Calculated properties

## orthorhombic Ca2EuLa3Zn3In3 (Imm2)
r2SCAN meta-GGA results
cell volume per atom: 28 Å³/atom

## MgHgTe2 (I-42d)
PET-OMat-S (machine-learned potential) results
compression modulus: 35 GPa